Computed values

Task: estimate the r2SCAN result for SnGaPt5 [P4/mmm, #123].
Answer: N(E_F) 0.45 per eV per atom

Task: estimate the r2SCAN result for Rh2TmGe2 [I4/mmm, #139].
Answer: N(E_F) 0.46 per eV per atom

Task: estimate the r2SCAN result for Zn5Au3Sr2 [P-4m2, #115].
Answer: N(E_F) 0.40 per eV per atom

Q: What does r2SCAN give for Pt8Pd2Mn [C2/m, #12]?
A: The N(E_F) is 1.18 per eV per atom.

Q: What does r2SCAN give for Pt3RuCe4 [Pmm2, #25]?
A: The N(E_F) is 1.64 per eV per atom.

Q: What does r2SCAN give for Au3Ge2 [P-1, #2]?
A: The N(E_F) is 0.30 per eV per atom.

Q: What does r2SCAN give for Sr6Ga3O [Cmc21]?
A: The N(E_F) is 0.34 per eV per atom.

Task: estimate the r2SCAN result for GaZrRu2 [Fm-3m, #225].
Answer: N(E_F) 0.89 per eV per atom

Task: estimate the r2SCAN result for GaRh2CaP [I4mm, #107].
Answer: N(E_F) 0.27 per eV per atom

Task: estimate the r2SCAN result for Zn4Pt5Nb [P4/mmm, #123].
Answer: N(E_F) 0.30 per eV per atom

Task: estimate the r2SCAN result for V4Ge2CN [P-3m1].
Answer: N(E_F) 0.60 per eV per atom

Task: estimate the r2SCAN result for InAg2Mg3 [P4/mmm, #123].
Answer: N(E_F) 0.30 per eV per atom